{"compound": "Ca₂Pd₂Au", "space_group": "Immm", "method": "r²SCAN", "unscreened free-carrier plasma energy ħω_p [eV]": 4.68, "smallest principal Drude plasma energy ħω_p [eV]": 3.99, "lowest plasmon frequency [eV]": 7.69, "Q_LSP (−ε′/ε″) at 633 nm": 0.36, "solar absorptance α_s (opaque) [%]": 45, "luminous transmittance of a 10 nm thick film [%]": 40}
{"compound": "Y₄Cu₂AgAl", "space_group": "R3̄m", "method": "r²SCAN", "plasma frequency ω_p [eV]": 3.37, "Fermi velocity v_F (rms) [×10⁵ m/s]": 3.84, "ρλ [×10⁻¹⁶ Ω m²]": 18.0, "smallest principal plasma frequency [eV]": 3.21, "largest intraband plasma frequency [eV]": 3.45, "ρλ product along the best axis [×10⁻¹⁶ Ω m²]": 17.3}
{"compound": "SrPdGa", "space_group": "Pnma", "method": "r²SCAN", "Sr 4d PDOS at E_F (states/eV/Sr atom)": 0.46, "Pd 4d PDOS at E_F (states/eV/Pd atom)": 0.23, "Ga 4s PDOS at E_F (states/eV/Ga atom)": 0.035, "Ga 4p PDOS at E_F (states/eV/Ga atom)": 0.91}
{"compound": "MoGaGe", "space_group": "Fdd2", "method": "r²SCAN", "interband contribution to ε_2 at 3 eV": 14, "interband contribution to ε_2 at 5 eV": 21}